Relaxed structures from a DFT study of P on S's site in free-standing monolayer WS2 (2H) under 4% biaxial tension

They can include metastable forms and reference structures, such as a clean host or a free molecule. Learned potentials proposed many of the starting structures, and made any amorphous part.

A slab (PS71W36, net moment 1 μB), relaxed in rev-vdW-DF2:
108
Lattice="19.801 0 0 -9.9005 17.1482 0 0 0 19" pbc="T T F"
S 0.001 1.905 7.949
S 3.308 1.891 7.962
S 6.606 1.9 7.958
S 9.901 1.902 7.956
S 13.196 1.9 7.956
S 16.495 1.892 7.961
S -1.641 4.776 7.961
S 1.642 4.776 7.962
S 4.948 4.762 7.955
S 8.25 4.762 7.956
S 11.55 4.762 7.955
S 14.852 4.763 7.955
S -3.298 7.628 7.957
S 0 7.632 7.959
S 3.298 7.628 7.957
S 6.599 7.622 7.955
S 9.901 7.622 7.955
S 13.202 7.622 7.955
S -4.948 10.481 7.956
S -1.649 10.484 7.957
S 1.648 10.484 7.957
S 4.948 10.481 7.955
S 8.249 10.48 7.955
S 11.552 10.481 7.955
S -6.593 13.336 7.958
S -3.295 13.336 7.958
S -0.001 13.337 7.958
S 3.295 13.336 7.957
S 6.593 13.335 7.956
S 9.901 13.34 7.955
S -8.235 16.196 7.962
S -4.941 16.19 7.96
S -1.647 16.192 7.958
S 1.646 16.192 7.957
S 4.941 16.19 7.958
S 8.235 16.196 7.961
W 0 0.005 9.489
W -1.645 2.855 9.49
W 1.646 2.856 9.49
W 4.955 2.854 9.485
W 8.253 2.856 9.488
W 11.549 2.856 9.488
W 14.847 2.854 9.484
W -3.298 5.721 9.484
W 0 5.733 9.493
W 3.298 5.721 9.484
W 6.598 5.715 9.486
W 9.9 5.715 9.487
W 13.202 5.715 9.486
W -4.949 8.577 9.488
W -1.65 8.582 9.49
W 1.649 8.582 9.49
W 4.949 8.577 9.487
W 8.25 8.575 9.486
W 11.551 8.575 9.487
W -6.597 11.431 9.488
W -3.298 11.433 9.49
W 0 11.435 9.491
W 3.298 11.433 9.489
W 6.597 11.431 9.487
W 9.9 11.434 9.486
W -8.244 14.289 9.485
W -4.943 14.287 9.491
W -1.648 14.288 9.492
W 1.647 14.288 9.491
W 4.943 14.286 9.489
W 8.244 14.289 9.484
W -6.586 17.14 9.495
W -3.294 17.144 9.491
W 0 17.146 9.49
W 3.294 17.144 9.49
W 6.586 17.14 9.493
S 3.304 1.903 11.018
S 6.604 1.904 11.02
S 9.901 1.904 11.022
S 13.198 1.903 11.019
S 16.497 1.903 11.017
S -1.65 4.768 11.017
S 1.65 4.769 11.017
S 4.947 4.762 11.015
S 8.25 4.763 11.018
S 11.551 4.763 11.018
S 14.853 4.762 11.014
S -3.3 7.624 11.019
S 0 7.635 11.024
S 3.3 7.625 11.019
S 6.6 7.621 11.018
S 9.9 7.622 11.018
S 13.201 7.621 11.018
S -4.949 10.479 11.022
S -1.65 10.484 11.024
S 1.65 10.484 11.024
S 4.949 10.48 11.021
S 8.25 10.48 11.018
S 11.55 10.48 11.018
S -6.597 13.336 11.02
S -3.296 13.335 11.025
S 0 13.337 11.025
S 3.296 13.335 11.023
S 6.597 13.336 11.019
S 9.9 13.341 11.015
S -8.247 16.194 11.017
S -4.939 16.189 11.025
S -1.646 16.193 11.025
S 1.646 16.193 11.024
S 4.938 16.189 11.024
S 8.246 16.193 11.016
P -0.001 1.905 11.051

A slab (PS71W36, charge -1), relaxed in rev-vdW-DF2:
108
Lattice="19.801 0 0 -9.9005 17.1482 0 0 0 19" pbc="T T F"
S 0.001 1.905 7.928
S 3.304 1.894 7.939
S 6.602 1.9 7.941
S 9.901 1.902 7.942
S 13.199 1.9 7.94
S 16.497 1.894 7.939
S -1.642 4.773 7.939
S 1.641 4.772 7.94
S 4.947 4.761 7.938
S 8.25 4.761 7.941
S 11.551 4.761 7.941
S 14.854 4.762 7.938
S -3.297 7.625 7.94
S 0 7.628 7.941
S 3.297 7.625 7.941
S 6.598 7.622 7.941
S 9.9 7.622 7.941
S 13.203 7.622 7.941
S -4.947 10.481 7.942
S -1.649 10.482 7.943
S 1.649 10.482 7.943
S 4.948 10.481 7.942
S 8.249 10.482 7.941
S 11.552 10.482 7.941
S -6.595 13.338 7.94
S -3.297 13.337 7.943
S 0 13.337 7.944
S 3.297 13.337 7.943
S 6.595 13.338 7.94
S 9.901 13.342 7.938
S -8.239 16.199 7.939
S -4.945 16.193 7.941
S -1.648 16.193 7.943
S 1.648 16.193 7.943
S 4.945 16.192 7.942
S 8.238 16.198 7.939
W 0 0.012 9.468
W -1.639 2.852 9.467
W 1.639 2.852 9.469
W 4.95 2.855 9.469
W 8.251 2.855 9.474
W 11.551 2.855 9.474
W 14.851 2.854 9.468
W -3.297 5.718 9.468
W 0 5.725 9.475
W 3.297 5.717 9.469
W 6.597 5.714 9.471
W 9.901 5.715 9.473
W 13.203 5.714 9.471
W -4.947 8.576 9.474
W -1.648 8.578 9.475
W 1.648 8.578 9.475
W 4.947 8.576 9.474
W 8.249 8.575 9.473
W 11.552 8.575 9.473
W -6.597 11.434 9.474
W -3.298 11.433 9.476
W 0 11.434 9.477
W 3.298 11.433 9.476
W 6.597 11.434 9.474
W 9.9 11.436 9.471
W -8.247 14.292 9.468
W -4.946 14.29 9.476
W -1.648 14.289 9.477
W 1.648 14.289 9.477
W 4.946 14.289 9.475
W 8.247 14.292 9.469
W -6.592 17.144 9.475
W -3.298 17.145 9.476
W 0 17.146 9.476
W 3.298 17.144 9.475
W 6.592 17.144 9.475
S 3.292 1.906 11.003
S 6.598 1.904 11.006
S 9.901 1.904 11.008
S 13.204 1.904 11.006
S 16.51 1.906 11.002
S -1.647 4.756 11.003
S 1.646 4.756 11.003
S 4.944 4.76 11.001
S 8.248 4.762 11.004
S 11.553 4.762 11.004
S 14.856 4.76 11.001
S -3.298 7.62 11.006
S 0 7.626 11.01
S 3.298 7.619 11.006
S 6.598 7.62 11.004
S 9.901 7.622 11.005
S 13.202 7.62 11.004
S -4.949 10.48 11.007
S -1.65 10.481 11.01
S 1.65 10.481 11.01
S 4.949 10.48 11.008
S 8.25 10.482 11.004
S 11.55 10.482 11.004
S -6.6 13.341 11.006
S -3.299 13.337 11.01
S 0 13.337 11.011
S 3.299 13.337 11.01
S 6.6 13.34 11.006
S 9.901 13.345 11.001
S -8.255 16.203 11.002
S -4.947 16.194 11.01
S -1.649 16.194 11.01
S 1.649 16.194 11.01
S 4.946 16.193 11.01
S 8.254 16.202 11.003
P -0.001 1.905 11.072
